1. Au4Sn2Sb (P21/m), Ag substituting for Au (7-fold site), 1 in 16: HSE06 density of electronic states g(E) within roughly 0.4 eV on either side of the Fermi level 0.363 states/eV per atom
2. TaNi4Cu (F-43m), Al substituting for Ni, 1 in 16: r2SCAN density of electronic states g(E) within roughly 0.4 eV on either side of the Fermi level 0.670 states/eV per atom
3. NiAgIn4 (P4/mmm, #123), neutral nickel-site vacancy (V_{Ni}), 24-atom host supercell: r2SCAN density of electronic states g(E) within roughly 0.4 eV on either side of the Fermi level 0.399 states/eV per atom
4. CaHf4S8 (R-3m, #166), neutral sulfur-site vacancy (V_{S}) (3-fold site), 26-atom host supercell: PBEsol density of electronic states g(E) within roughly 0.4 eV on either side of the Fermi level 0.435 states/eV per atom
5. Ag2CuAl (P2/m, #10), neutral interstitial carbon atom (C_{i}), 32-atom host supercell: PBEsol density of electronic states g(E) within roughly 0.4 eV on either side of the Fermi level 0.274 states/eV per atom
6. A15 triniobium germanide, scandium-for-niobium substitution (Sc_{Nb}), with 16.7% scandium: SCAN density of electronic states g(E) within roughly 0.4 eV on either side of the Fermi level 1.088 states/eV per atom
7. LaUW2B8 (Amm2, #38): MS0 density of electronic states g(E) within roughly 0.4 eV on either side of the Fermi level 0.533 states/eV per atom, spin polarization ratio near the Fermi energy 15.72 %, largest atomic spin magnetic moment 0.519 Bohr magnetons
8. Co5CuAl6 (Cmmm), Mn substituting for Co (site 3 of 3), 5% Mn: BEEF-vdW density of electronic states g(E) within roughly 0.4 eV on either side of the Fermi level 0.518 states/eV per atom, spin polarization ratio near the Fermi energy 12.48 %, largest atomic spin magnetic moment 0.323 Bohr magnetons
9. VAu (P4/nmm): r2SCAN+rVV10 density of electronic states g(E) within roughly 0.4 eV on either side of the Fermi level 1.041 states/eV per atom
10. Mo2Re2S7Se (Pm), neutral S vacancy (site 1 of 7), 24-atom cell: HSE06+D3(BJ) density of electronic states g(E) within roughly 0.4 eV on either side of the Fermi level 0.269 states/eV per atom
11. ScZrRuGa (P4mm): PBEsol density of electronic states g(E) within roughly 0.4 eV on either side of the Fermi level 0.414 states/eV per atom
12. NbMo3S4Se4 (P-6m2, #187), arsenic-for-selenium substitution (As_{Se}) (next to 3 Nb), sublattice concentration 1/16: rVV10 density of electronic states g(E) within roughly 0.4 eV on either side of the Fermi level 0.251 states/eV per atom
13. TiNiSb (F-43m), Pb substituting for Sb, 1 in 8: PBEsol density of electronic states g(E) within roughly 0.4 eV on either side of the Fermi level 1.208 states/eV per atom
14. La2OsRhSi4 (Pm, #6): MS1 density of electronic states g(E) within roughly 0.4 eV on either side of the Fermi level 0.364 states/eV per atom
15. Y4SnPTe2 (P2/m, #10), neutral yttrium antisite on the tin site (Y_{Sn}), 32-atom host supercell: PBEsol density of electronic states g(E) within roughly 0.4 eV on either side of the Fermi level 0.432 states/eV per atom
16. Au3SnSb2 (I4/mmm), Bi substituting for Sn, 1 in 5: PBEsol+D3(BJ) density of electronic states g(E) within roughly 0.4 eV on either side of the Fermi level 0.416 states/eV per atom
17. RhInBi (F-43m): HSE06 density of electronic states g(E) within roughly 0.4 eV on either side of the Fermi level 0.349 states/eV per atom
18. TiHf2C2N (P3m1, #156), neutral carbon-site vacancy (V_{C}) (next to 3 Hf and 3 Ti), 24-atom host supercell: PBEsol density of electronic states g(E) within roughly 0.4 eV on either side of the Fermi level 0.270 states/eV per atom
19. Pd7CuAs2 (I4/mmm), Ge substituting for As, 1 in 6: r2SCAN density of electronic states g(E) within roughly 0.4 eV on either side of the Fermi level 0.445 states/eV per atom
20. H2I3 (Fdd2, #43): rVV10 (remark: doubtful) density of electronic states g(E) within roughly 0.4 eV on either side of the Fermi level 0.545 states/eV per atom
21. ZrFe4Al8 (C2/m, #12), neutral iron antisite on the aluminum site (Fe_{Al}) (14-fold site), 26-atom host supercell: r2SCAN density of electronic states g(E) within roughly 0.4 eV on either side of the Fermi level 0.464 states/eV per atom, spin polarization ratio near the Fermi energy -28.52 %, cell spin magnetic moment 16.09 Bohr magnetons, largest atomic spin magnetic moment 2.902 Bohr magnetons
22. ZrTi4NbN6 (P2/m, #10), neutral nitrogen-site vacancy (V_{N}) (site 2 of 4), 24-atom host supercell: LAK density of electronic states g(E) within roughly 0.4 eV on either side of the Fermi level 0.439 states/eV per atom
23. La3Rh2CuIn3 (P31m, #157), neutral lanthanum antisite on the indium site (La_{In}), 27-atom host supercell: HSE06 density of electronic states g(E) within roughly 0.4 eV on either side of the Fermi level 0.507 states/eV per atom
24. Ba3Pd7In2 (C2/m, #12), thallium-for-indium substitution (Tl_{In}), sublattice concentration 1/6: HSE06 density of electronic states g(E) within roughly 0.4 eV on either side of the Fermi level 0.344 states/eV per atom
25. Ru5Rh2Al7 (P2/m, #10), silver-for-ruthenium substitution (Ag_{Ru}) (site 2 of 3), sublattice concentration 1/10: r2SCAN density of electronic states g(E) within roughly 0.4 eV on either side of the Fermi level 0.460 states/eV per atom
26. Mg9In4 (I4/m, #87): mBEEF density of electronic states g(E) within roughly 0.4 eV on either side of the Fermi level 0.372 states/eV per atom
27. PtNi2Cu3Al6 (Fmm2, #42): BEEF-vdW density of electronic states g(E) within roughly 0.4 eV on either side of the Fermi level 0.240 states/eV per atom
28. Y6SbP2S3 (P-1): HSE06 density of electronic states g(E) within roughly 0.4 eV on either side of the Fermi level 0.268 states/eV per atom
29. Na5CuN2 (I4/mmm, #139): vdW-DF-cx density of electronic states g(E) within roughly 0.4 eV on either side of the Fermi level 0.469 states/eV per atom
30. RuBi2 (Pnnm): optB88-vdW density of electronic states g(E) within roughly 0.4 eV on either side of the Fermi level 0.476 states/eV per atom
31. brownmillerite Ca2MnAlO5: r2SCAN+rVV10 density of electronic states g(E) within roughly 0.4 eV on either side of the Fermi level 0.072 states/eV per atom, spin polarization ratio near the Fermi energy 100 %, largest atomic spin magnetic moment 3.470 Bohr magnetons
32. Sc3GaN (Pm-3m), neutral N-on-Ga antisite, 35-atom cell: r2SCAN density of electronic states g(E) within roughly 0.4 eV on either side of the Fermi level 0.542 states/eV per atom